Calculated properties

ScHgKTe3 in Cmcm was studied in r2SCAN, where its crystal density equals 5.62 g/cm^3, its E_hull (compound itself excluded from the hull) equals 43 meV per atom and its crystal binding energy relative to isolated atoms equals 3.04 eV/atom.

CsCdSb in P213 was studied in PBE, where its crystal density equals 4.87 g/cm^3, its E_hull (compound itself excluded from the hull) equals 40 meV per atom and its crystal binding energy relative to isolated atoms equals 1.75 eV/atom.

In2SbTe in P4/mmm was studied in r2SCAN, where its crystal density equals 6.85 g/cm^3, its E_hull (compound itself excluded from the hull) equals 114 meV per atom, its crystal binding energy relative to isolated atoms equals 2.65 eV/atom and its DOS at the Fermi level equals 0.32 per eV per atom.

Mn4AsP3 in Pm was studied in r2SCAN, where its crystal density equals 5.73 g/cm^3, its E_hull (compound itself excluded from the hull) equals 35 meV per atom, its crystal binding energy relative to isolated atoms equals 3.74 eV/atom and its DOS at the Fermi level equals 0.38 per eV per atom.

Within PBEsol, sodium trichlorostannate in R3c is found to have a crystal density of 2.93 g/cm^3.

Within r2SCAN, γ-tricalcium orthophosphate is found to have a crystal density of 3.48 g/cm^3, an E_hull (compound itself excluded from the hull) of 15 meV per atom and a crystal binding energy relative to isolated atoms of 5.87 eV/atom. Experiment gives it a density of 3.469 g/cm³ (γ (tuite structure), synthetic, X-ray density). Experiment gives Ca3(PO4)2 (phase not stated) a cohesive energy of 7278 kJ/mol (298.15 K, enthalpy of atomisation at 298 K).

Within r2SCAN, chalcopyrite NaPN2 is found to have a crystal density of 3.16 g/cm^3.

Within vdW-DF-cx, lanthanum oxyselenide in P-3m1 is found to have a crystal density of 6.37 g/cm^3.

Within r²SCAN+D4, Li6NHBr2 in Fm-3m is found to have a crystal density of 2.47 g/cm^3 and an E_hull (compound itself excluded from the hull) of 77 meV per atom.

Ca2Na2NCl3 in P-3m1 was studied in r2SCAN, where its crystal density equals 2.54 g/cm^3, its E_hull (compound itself excluded from the hull) equals 25 meV per atom and its crystal binding energy relative to isolated atoms equals 3.81 eV/atom.

Within r2SCAN, CdBa4 in I4/mmm is found to have a crystal density of 3.99 g/cm^3.

Within r²SCAN+rVV10, Bi2Te5O13 in P-1 is found to have a crystal density of 6.68 g/cm^3, an E_hull (compound itself excluded from the hull) of 5 meV per atom and a crystal binding energy relative to isolated atoms of 3.95 eV/atom.